{"compound": "ZrNb2Te6", "space_group": "C2/m", "method": "r2SCAN+rVV10", "shear modulus μ [GPa]": 24.2, "E-modulus [GPa]": 57.9, "Poisson ratio (ν)": 0.20, "density [g/cm^3]": 6.85, "bulk modulus (K) [GPa]": 30.0, "universal anisotropy": 1.4}
{"compound": "Zr4AgZn3", "space_group": "P4/mmm", "method": "DFT-r2SCAN", "shear modulus μ [GPa]": 24.9, "E-modulus [GPa]": 69.7, "Poisson ratio (ν)": 0.40, "density [g/cm^3]": 7.36, "bulk modulus (K) [GPa]": 113, "universal anisotropy": 6.2}
{"compound": "La2CoGeO6", "space_group": "P21/c", "method": "r2SCAN+U", "shear modulus μ [GPa]": 76.0, "E-modulus [GPa]": 198, "Poisson ratio (ν)": 0.30, "density [g/cm^3]": 7.00, "bulk modulus (K) [GPa]": 164, "universal anisotropy": 0.10}
{"compound": "BaAc2BeS5", "space_group": "I4/mcm", "method": "DFT-r2SCAN", "shear modulus μ [GPa]": 38.6, "E-modulus [GPa]": 96.3, "Poisson ratio (ν)": 0.25, "density [g/cm^3]": 5.70, "bulk modulus (K) [GPa]": 63.8, "universal anisotropy": 0.07}
{"compound": "Ta8Ru", "space_group": "I4/mmm, tetragonal", "method": "DFT-r2SCAN", "shear modulus μ [GPa]": 64.3, "E-modulus [GPa]": 175, "Poisson ratio (ν)": 0.36, "density [g/cm^3]": 16.4, "bulk modulus (K) [GPa]": 216, "universal anisotropy": 0.06}
{"compound": "Sc2Mg2Ag2AuIn", "space_group": "P-4m2, tetragonal", "method": "DFT-r2SCAN", "shear modulus μ [GPa]": 33.9, "E-modulus [GPa]": 89.3, "Poisson ratio (ν)": 0.32, "density [g/cm^3]": 7.12, "bulk modulus (K) [GPa]": 81.1, "universal anisotropy": 2.0}
{"compound": "PbFe(BO3)2", "space_group": "R-3, rhombohedral", "method": "r2SCAN+U", "shear modulus μ [GPa]": 65.2, "E-modulus [GPa]": 169, "Poisson ratio (ν)": 0.29, "density [g/cm^3]": 5.88, "bulk modulus (K) [GPa]": 129, "universal anisotropy": 0.86}
{"compound": "GeAs4Se7", "space_group": "P-3m1, trigonal", "method": "r2SCAN+rVV10", "shear modulus μ [GPa]": 27.6, "E-modulus [GPa]": 67.9, "Poisson ratio (ν)": 0.23, "density [g/cm^3]": 5.60, "bulk modulus (K) [GPa]": 36.8, "universal anisotropy": 1.6}
{"compound": "MnCoSi2", "space_group": "P21, monoclinic", "method": "DFT-r2SCAN", "shear modulus μ [GPa]": 114, "E-modulus [GPa]": 289, "Poisson ratio (ν)": 0.27, "density [g/cm^3]": 6.35, "bulk modulus (K) [GPa]": 207, "universal anisotropy": 0.10}
{"compound": "HfP2S7", "space_group": "Fddd, orthorhombic", "method": "r2SCAN+rVV10", "shear modulus μ [GPa]": 14.9, "E-modulus [GPa]": 35.7, "Poisson ratio (ν)": 0.20, "density [g/cm^3]": 3.25, "bulk modulus (K) [GPa]": 18.1, "universal anisotropy": 1.3}
{"compound": "Ca2CuGa7", "space_group": "P4mm", "method": "DFT-r2SCAN", "shear modulus μ [GPa]": 35.6, "E-modulus [GPa]": 91.0, "Poisson ratio (ν)": 0.28, "density [g/cm^3]": 5.55, "bulk modulus (K) [GPa]": 67.9, "universal anisotropy": 0.16}
{"compound": "Sr10FeRu4O20", "space_group": "I4/m, tetragonal", "method": "r2SCAN+U", "shear modulus μ [GPa]": 73.8, "E-modulus [GPa]": 188, "Poisson ratio (ν)": 0.28, "density [g/cm^3]": 5.72, "bulk modulus (K) [GPa]": 140, "universal anisotropy": 0.22}